DFT results

At the OFR2 level, the (010) surface of CoNi2Se4 in C2/m (9.0 Å film) shows a density of states within about 0.2 eV of the Fermi level of 0.556 states/eV per atom.

At the DFT (r2SCAN) level, the neutral Rh vacancy in Rh2Ti2Y in I4/mmm (25 atoms per supercell) shows a mean outward shift of the defect site's first shell of neighbours of -0.058 Å and a largest shift of a host atom of 0.155 Å.

According to B1WC, Se at the Cl position (site 2 of 4) in AlGaCl4 in P21/c (1/16 substitution) has a calculated widest gap near the Fermi level of 2.541 eV, a calculated gap between filled and empty levels of 1.472 eV, a net spin moment of the cell of 1 μB and a largest spin moment on one atom of 0.320 μB.

At the r²SCAN+D4 level, Si at the Al position (3-fold site) in AlGa2N2As in P3m1 (1/6 substitution) shows a substitution energy of 3.19 eV.

According to HSE12, the (11-20) surface plane of RuCaO3 in R-3c (slab thickness = 11.0 Å) has a magnetic moment of 0.40 μB/atom.

At the PET-OMat-S (machine-learned potential) level, Cu5Pt7 in C2/m shows a bulk modulus of 197 GPa.

According to PBEsol+SOC, Co3Si in Pmmn has a magnetic moment of 0.75 μB/atom.

According to r²SCAN+SOC, L10 CoNi in P4/mmm has a magnetic moment of 1.27 μB/atom. As measured, CoNi (Fm-3m) has a saturation moment per atom of 1.2 μB (extrapolated to 0 K and infinite field, magnetic induction).

At the HSE12s level, the (100) surface of FePd2Ni5 in I4/mmm (5.5 Å film) shows a work function of 4.33 eV.

According to DFT (LDA), PtIr5Rh2 in C222 (remark: doubtful: it includes the strain energy of another functional's geometry) has an energy of mixing from RhPt3 and RhIr3 in the I4/mmm structure of 13.22 meV/atom.

At the BEEF-vdW level, the (0001) surface plane of Co3Ti in R-3m (slab thickness = 18.4 Å) (remark: doubtful: it includes the strain energy of another functional's geometry) shows a surface energy of 2.26 J/m2.

At the DFT (r2SCAN) level, the (10-11) surface plane of Ag2Pd3Y3 in P63/mcm (slab thickness = 8.8 Å) shows a work function of 3.52 eV.

At the AM05 level, a neutral Ti-on-Sb antisite (next to 3 Ti and 3 Zr) in TiZr3Sb2As2 in P3m1 (32-atom host supercell, chemical potentials taken from the elemental phases) (remark: doubtful: it includes the strain energy of another functional's geometry) shows a formation energy of 3.72 eV.

According to DFT (r2SCAN), Co at the Ni position in ZrNiGeAs in P4/nmm (1/8 substitution) has a substitution energy of 0.03 eV.

At the mBEEF level, the (110) surface plane of Mo2GeSi3 in P4mm (slab thickness = 9.1 Å) shows a work function of 4.30 eV.

At the PET-MAD-S 1.6 (machine-learned potential) level, the (110) surface plane of PtTi in P4/mmm (slab thickness = 9.8 Å) shows a surface energy of 2.19 J/m2.

According to DFT (LDA), SnCd2Pb2Se5 in R-3m (remark: doubtful: it includes the strain energy of another functional's geometry) has a formation energy of -0.50 eV/atom.

According to DFT-PBEsol, Ca2Pd3Sb2 in C2/m has an elastic Debye temperature of 231.3 K.

According to DFT-PBEsol, a neutral H interstitial defect in RhIrNb2 in P4/mmm (32-atom host supercell, chemical potentials taken from the elemental phases) has a formation energy of -0.14 eV.

At the hybrid DFT (HSE06) level, the (110) surface plane of InCuPd4 in C2/m (slab thickness = 10.4 Å) (remark: doubtful: it includes the strain energy of another functional's geometry) shows a surface energy of 1.48 J/m2.

At the DFT (r2SCAN) level, Sc at the Mg position (12-fold site) in MgB7 in Imma (1/4 substitution) shows a substitution energy of -0.62 eV.

At the HSE03 level, BaSnNb2O8 in C2/m shows a calculated smallest direct gap of 5.844 eV.

According to DFT (r2SCAN), Ba2TaRuO6 in Fm-3m has a lattice constant a of 8.107 Å.

At the PET-OMat-S (machine-learned potential) level, the (110) surface of CoAgCu4 in P4mm (3.7 Å film) shows a surface energy of 1.44 J/m2.

According to PET-OMat-S (machine-learned potential), FeMoV2 in Pmma has a formation energy of -0.11 eV/atom.

According to DFT (r2SCAN), a (001) surface slab of Sn4CdSe5 (thickness ≈ 15 Å, indexed as {100} in the underlying cubic cell, S substituted for the outermost Se) has a density of states within about 0.2 eV of the Fermi level of 0.123 states/eV per atom.

According to DFT (r2SCAN), Sc2Y in P-3m1 has a lattice constant a of 3.405 Å and a lattice constant c of 8.233 Å.

At the DFT (r2SCAN) level, a neutral As-on-Pd antisite in Sc5Pd2As in Fmmm (32-atom cell) shows a density of states within about 0.4 eV of the Fermi level of 0.864 states/eV per atom.

At the DFT-PBEsol level, a neutral P-on-Ge antisite in Ca2GeP2 in Cmc21 (30-atom cell, from the pure elements) shows a formation energy of 0.45 eV.

According to DFT (LDA), Hg at the Cu position in delafossite CuYO2 in R-3m (1/7 substitution) (remark: doubtful: it includes the strain energy of another functional's geometry) has a substitution energy of 1.64 eV.

According to BLYP, Fe5Mn3Nb8 in Pm-3m has a magnetic moment of 0.32 μB/atom.

According to HISS, the (110) surface plane of CoPd2K2S4 in Fmmm (slab thickness = 10.5 Å) has a magnetic moment of 0.22 μB/atom.